Computed values

formula; space group; system; method; remark; result
amorphous indium-gallium oxide (3:1 In:Ga); -; "O atom (bonded to 3 In; 2.55 Å from the defect) at an O vacancy with one H 3.6 Å away (charge -1; as H on metal; the missing O was bonded to 3 In and 1 Ga; the metals nearest to the vacant site are Ga at 1.3 Å, In at 1.7 Å, In at 2.6 Å, In at 2.6 Å and In at 3.7 Å)"; LAK on r2SCAN geometries; "such values missed their lab check; a learned potential made the glass; metals trap two of the electrons, and in HSE06 such forms are almost never as stable as charge +1"; quadrupole coupling C_Q of ¹⁷O 5.42 MHz
reaction (CH3)2NNH2* → N(CH3)2* + NH2* on Ir(111) precovered with 1.9 (MeCp) per nm²; -; slab cell with a surface area of 1.61 nm²; harmonic transition-state theory on RPBE//rev-vdW-DF2; may be too fast, as any rise to the separated fragments isn't counted; "log10 of the forward rate constant in s⁻¹ (200 °C) 6.1; log10 of the forward rate constant in s⁻¹ (300 °C) 7.1; log10 of the forward rate constant in s⁻¹ (400 °C) 7.9"
hydroxylated (-111) surface of monoclinic HfO2 with 2.3 terminal and 2.3 bridging OH groups per nm²; -; "Cl atom (bonded to Nb, and to Hf of the surface; Cl-Nb 2.51 Å, Cl-surface Hf 2.61 Å) of intact adsorbed NbCl5, coverage 0.76 × 10¹⁴ cm⁻²"; HSE06 ΔSCF on r2SCAN+rVV10 geometries; "not checked against measurements; a bond of the surface opens"; core-level Cl 2p3/2 binding-energy shift (relative to Cl bonded to Nb in gaseous NbCl5, a mean over 5 such atoms) -1.75 eV
molybdenum (110) (clean starting surface, added fluorine coverage 4.8 nm⁻²); -; recoil ejection of F from the surface, outermost surface F, 3-fold coordinated to Mo, one run after a 5.613 eV kick straight out along the normal, lateral cell area 0.84 nm², 0 K; r2SCAN molecular dynamics; the fragment may still share charge with the slab where its flight was stopped; "force pulling the F back (at 7.32 fs) 2.43 eV/Å; force pulling the F back (at 15.6 fs) 2.41 eV/Å; force pulling the F back (at 23.72 fs) 1.93 eV/Å; force pulling the F back (at 35.4 fs) 1.20 eV/Å; force pulling the F back (at 49.33 fs) 0.45 eV/Å; force pulling the F back (at 62.14 fs) 0.16 eV/Å"
one Zr atom on free-standing monolayer 1T-HfSe2 with one Se vacancy in the upper face; -; -; r2SCAN+rVV10; "not checked against measurements; may not be converged; a trap on the path costs more to leave; from below, a trap on the path costs more to leave; assumes that the spin changes freely"; "barrier to pass through the sheet from where it lands (from above) 1.98 eV; barrier to pass through the sheet from where it lands (from below) 2.03 eV"
second intermediate in the aqueous cleavage of the Sc-O bond of Sc(OH)2(H2O)-OSi(OH)3 (a cluster model of a silicate of Sc) by H3PO4; -; "3 further explicit waters, etchant at 1 mol/L, a path on which the metal first binds the new group; at this point: with the bond whole and a new group other than water on the metal"; ωB97M-V/SMD//B3LYP-D4; -; "Sc-O Wiberg bond order (bond to the leaving group) 0.24; intrinsic atomic orbital charge on the central Sc 1.36 e; intrinsic atomic orbital charge on the leaving O -0.88 e"
tetragonal Ru2Al3; I4/mmm; Ar diffusing interstitially, highest saddle point along the three-dimensional migration path, Ar adjacent to 4 Al and 2 Ru; r2SCAN meta-GGA; -; "Bader charge of Ar -0.66 e; Bader volume of Ar 14.0 Å³"
glassy GeS2; -; reaction S-S + HBr → S-Br + H-S of one molecule with one S-S bond, for the bond with the lowest-energy transition state found; r2SCAN on r2SCAN+rVV10 geometries; "barely checked against measurements; a learned potential made the glass; probably about 0.2 eV too low, to judge by coupled cluster on molecules"; activation barrier (from the molecule's lowest state beside the bond) 1.06 eV
aqueous [Sn(C3H4N2)2(H2O)3]²⁺; -; "roughly square pyramidal, singlet, ligand bound by 2 ring N, protonated at ring N ×2; ligand, in any protonation state: pyrazole"; ωB97M-V/SMD//B3LYP-D4 with 12 explicit outer waters; a structure keeps a stray imaginary mode; total intrinsic atomic orbital charge on the outer waters 0.43 e
amorphous 2:1:2 indium-gallium-zinc oxide; -; "O atom (bonded to 1 In, 1 Ga and 2 Zn; 2.91 Å from the defect) at interstitial H (charge -1; as H on metal; nearest metals In at 1.8 Å, Zn at 1.9 Å, Ga at 2.7 Å, Zn at 2.8 Å and In at 3.6 Å)"; LAK on r2SCAN geometries; "such values missed their lab check; a learned potential made the glass; usually not the lowest form at this charge; includes a lasting rearrangement of the glass"; quadrupole coupling C_Q of ¹⁷O -2.81 MHz
the gas-phase protolysis TiI4 + CH3SH → Ti(CH3S)I3 + HI; -; -; ωB97M-V//ωB97X-D3(BJ); this method missed its lab check on activation energies; activation enthalpy at 298 K (from separated reactants, singlet path) 76.3 kJ/mol
(0001) face of beta-Si3N4 carrying 6.0 NH2 sites and 6.0 NH sites per nm²; -; band of the symmetric N-H stretch of NH2 bonded to Hf and N (one mode per cell) at the reacting site after the step N-HfCl3* + N2H4 → N-HfCl2(NHNH2)* + HCl (earlier: HfCl4 binds at N-H and loses Cl as HCl), 1.5 nm² per periodic cell; rev-vdW-DF2; "such values missed their lab check in r2SCAN+rVV10; the product may have lower forms"; harmonic wavenumber 3289 cm-1
tetragonal (P42/nmc) HfO2 with Sc on 6.25% of the cation sites and Mo on 3.12% of the cation sites; -; stress-free, one quasi-random Hf29Sc2MoO64 cell; GGA-PBEsol; not checked against measurements; mean optical permittivity 5.27
cubic AlP; F-43m; substitutional Mg on the Al site at the P-core 30° Shockley partial, Burgers vector 1/6⟨112⟩, line along ⟨110⟩, glide plane (111), core structure: glide set, with its core atoms paired along the line, one defect per 15.5 Å of line; r2SCAN meta-GGA; "this method missed its lab check in Si; includes the potential of a charged line, which depends on the cell"; "binding energy to the dislocation (positive if they attract, Fermi level 1.04 eV above the valence band) 0.64 eV; binding energy to the dislocation (positive if they attract, Fermi level 1.38 eV above the valence band) 0.64 eV"
cubic Y2O3; Ia-3; Ca on Y's site next to F on O's site, charge +1, spin 1/2, on the Y site with 6 O at a mean 2.28 Å, about C1 symmetry, nucleus: O with 4 Y at 2.24 to 2.34 Å, 2.84 Å from the atom with the most spin; HSE06 hybrid DFT; -; "isotropic ¹⁷O hyperfine coupling a -8.47 MHz; axial ¹⁷O hyperfine coupling b (A∥ = a + 2b) -12.1 MHz; net spin on the atom (in its Voronoi cell) 0.070 electrons; net s spin on the atom (in its PAW sphere) 0.002 electrons; net p spin on the atom (in its PAW sphere) 0.064 electrons"
hexagonal La2O3; P-3m1; Sn-on-La substitution (SnLa), charge -2, spin 1/2, about C1 symmetry, nucleus: Sn with 3 O at 2.27 to 2.31 Å, part of the defect and with the most spin; r2SCAN on HSE06 geometries; this charge is never the stable one; net spin on the atom (in its Voronoi cell) 0.397 electrons
amorphous 3:2:1 indium-gallium-zinc oxide; -; "Zn atom (bonded to 5 O; to 4 O without the defect; 3.77 Å from the defect) at interstitial H (charge -1; as a hydroxyl; nearest metals Ga at 2.3 Å, Zn at 2.6 Å, In at 2.7 Å, Ga at 2.7 Å and Ga at 3.0 Å)"; HSE06 on r2SCAN geometries; "such values missed their lab check; a learned potential made the glass; it may ionize in a larger cell; metals trap two of the electrons, and in HSE06 such forms are almost never as stable as charge +1"; quadrupole coupling C_Q of ⁶⁷Zn -18.1 MHz
AlN; -; Mg-on-Al substitution next to a Be-on-Al substitution (MgAl–BeAl), charge 0, spin 1, about C1 symmetry, nucleus: Al with 4 N at 1.87 to 1.92 Å, 3.79 Å from the atom with the most spin; HSE06 hybrid DFT; -; "quadrupole coupling eQVzz/h of ²⁷Al 5.49 MHz; field-gradient asymmetry η 0.43; net spin on the atom (in its Voronoi cell) 0.001 electrons; net s spin on the atom (in its PAW sphere) -0.003 electrons; net p spin on the atom (in its PAW sphere) -0.002 electrons; net d spin on the atom (in its PAW sphere) 0.005 electrons"
clean (110) facet of RuAl; -; ordered monolayer of the phosphonic acid C11H23O3P (R-PO(OH)2 → RPO3H* + ½ H2, R = undec-10-enyl), molecular coverage 3.99 nm⁻², 1 per periodic cell; r2SCAN+rVV10 on rev-vdW-DF2 geometries; "not checked against measurements; r2SCAN+rVV10's magnetism here may be an artefact"; "reaction energy per molecule (from the uncoated surface and the gas, negative if favourable) -2.86 eV; work function of the uncoated surface 4.80 eV"
HfZrO4; Pc; Ti-on-Hf substitution next to a La-on-Hf substitution (TiHf–LaHf), polar orthorhombic phase, Hf and Zr in alternate (001) planes, charge 0, spin 1/2, about C1 symmetry, nucleus: O with 1 Ti at 1.86 Å, 1 Zr at 2.24 Å and 1 La at 2.60 Å, 2.23 Å from the atom with the most spin; HSE06 hybrid DFT; a lower, rearranged state exists; "isotropic ¹⁷O hyperfine coupling a -48.8 MHz; axial ¹⁷O hyperfine coupling b (A∥ = a + 2b) -56.6 MHz; quadrupole coupling eQVzz/h of ¹⁷O -5.15 MHz; field-gradient asymmetry η 0.70; net spin on the atom (in its Voronoi cell) 0.355 electrons; net s spin on the atom (in its PAW sphere) 0.008 electrons"
α-In2Se3-type In2Se2Te monolayer ordered Se-In-Se-In-Te upward; -; relaxed from a polar start, tetrahedral metal below and octahedral metal above; HSE06 on r2SCAN+rVV10 geometries; "not checked against measurements; another form is lower than the polar one"; "valence band maximum relative to the vacuum above (at Γ) -5.740 eV; conduction band minimum relative to the vacuum above (at Γ) -5.322 eV"
cubic Mo3Al; Pm-3n; Re solute, element-rich limits at μi = μi(pure element) or where a vacancy formation energy reaches zero, other compounds neglected; PBEsol on r2SCAN geometries; "the same calculation in r2SCAN missed its lab check; this route is in doubt"; "equilibrium activation energy of diffusion by Mo vacancies, from its most stable site (Mo-rich) 6.73 eV; equilibrium activation energy of diffusion by Mo vacancies, from its most stable site (Al-rich) 6.41 eV"
adsorbate-free Si(001)-(2×1) with one C atom immediately below the reaction site; -; reaction PH3(g) → PH2* + H* (dissociative adsorption) at the two atoms of one dimer (bare Si and bare Si), in-plane supercell area 2.36 nm²; r2SCAN+rVV10; the adsorbed state is at another site; zero-point correction to the activation barrier (from the adsorbed state) -0.09 eV
AlSb; F-43m; Co on Al's site, charge -1, 3 unpaired electrons, no free-carrier scattering, 1e20 defects/cm³; r2SCAN + T-matrix and Boltzmann transport; "this method missed its lab check on dopants that give free carriers; the defect's scattering is probably a little low; leaves out scattering by the defect's spin or reorientation"; "lattice thermal conductivity at 300 K (free paths limited by boundaries to 20 nm) 5.53 W/(m K); lattice thermal conductivity at 300 K (free paths limited by boundaries to 100 nm) 14.1 W/(m K); lattice thermal conductivity at 300 K (free paths limited by boundaries to 1000 nm) 29.8 W/(m K)"
amorphous indium-gallium oxide (1:2 In:Ga); -; In atom (bonded to 5 O at 2.05 to 2.29 Å), defect-free, melt-quenched sample 8; HSE06 on r2SCAN geometries; "such values missed their lab check, which had only other elements; a learned potential made the glass"; quadrupole coupling C_Q of ¹¹⁵In -99 MHz
(101) surface of α-cristobalite SiO2 with 4.9 Q³ silanols/nm²; -; band of the O-H stretch of hydrogen-bonded OH2 bonded to Y (one mode per cell) at the reacting site before the step Y-O-H* + HfCl4 → Y-O-HfCl3* + HCl (earlier: YCp3 binds at O-H and loses Cp as CpH, then H2O replaces the grafted group's Cp with OH, releasing CpH (twice)), 1.6 nm² per periodic cell; rev-vdW-DF2; "such values missed their lab check in r2SCAN+rVV10; one OH had gained or lost an atom beforehand, which the equation doesn't show"; harmonic wavenumber 3072 cm-1
one Se atom on free-standing graphene with a single C vacancy whose 3 rim atoms are replaced by N; -; -; RPBE-D3(0) on r2SCAN+rVV10 geometries; barely checked against measurements; binding energy (at its deepest site, against the free atom, positive if bound) 1.49 eV
β-Ga2O3; -; S-on-O substitution next to a S-on-O substitution (SO–SO), charge +1, spin 1/2, on the O site with 3 Ga at a mean 1.91 Å and the O site with 3 Ga at a mean 1.91 Å, about Ci symmetry, nucleus: Ga with 5 O at 1.93 to 2.09 Å and 1 S at 2.36 Å, 2.36 Å from the atom with the most spin, mean of 2 alike; PBEsol on HSE06 geometries; this charge is never the stable one; "quadrupole coupling eQVzz/h of ⁶⁹Ga 6.90 MHz; net spin on the atom (in its Voronoi cell) 0.050 electrons"
the aqueous cleavage of the B-O bond of B(OH)2-OSi(OH)3 (a cluster model of borosilicate glass) by H3PO4; -; no further explicit waters, etchant at 1 mol/L, associative path; ωB97M-V/SMD//B3LYP-D4; "this method missed its lab check; the change with temperature is unreliable"; "Gibbs energy barrier at 80 °C (largest rise from the reactants or any minimum reached first) 62.0 kJ/mol; log10 of the Eyring rate per bond in s⁻¹ (80 °C, 1 mol/L of etchant) 3.7; Gibbs energy barrier at 160 °C (largest rise from the reactants or any minimum reached first) 76.9 kJ/mol; log10 of the Eyring rate per bond in s⁻¹ (160 °C, 1 mol/L of etchant) 3.7"
amorphous 2:1:1 indium-gallium-zinc oxide; -; "In atom (bonded to 5 O; 2.69 Å from the defect) at interstitial H (charge -1; as a hydroxyl; nearest metals Zn at 2.6 Å, In at 2.7 Å, In at 3.0 Å, In at 3.1 Å and In at 3.1 Å)"; HSE06 on r2SCAN geometries; "such values missed their lab check, which had only other elements; a learned potential made the glass; metals trap two of the electrons, and in HSE06 such forms are almost never as stable as charge +1; includes a lasting rearrangement of the glass; the sign means little, as η is near 1"; quadrupole coupling C_Q of ¹¹⁵In -219 MHz
α-Al2O3; R-3c; Hf-on-Al substitution next to a Hf-on-Al substitution (HfAl–HfAl), charge 0, spin 1, about Ci symmetry, nucleus: Hf with 6 O at 2.05 to 2.17 Å, part of the defect and with the most spin, mean of 2 alike; HSE06 hybrid DFT; "hardly checked against measurements for such a metal; the ground state is unsure; the orbital term is left out, and may be large; the isotropic part lacks core polarization"; "isotropic ¹⁷⁷Hf hyperfine coupling a 15.1 MHz; axial ¹⁷⁷Hf hyperfine coupling b (A∥ = a + 2b) 7.94 MHz"
H_i close to the Ge(110)–GeO2 boundary; -; 2.4 Å on the Ge side of interface 2, coordinated by 2 Ge at charge +1 and by 1 Ge at charge -1; HISS; "one site in one model; the same calculation in HSE06 missed its lab check"; transition level above valence band of Ge (+1/-1) 0.63 eV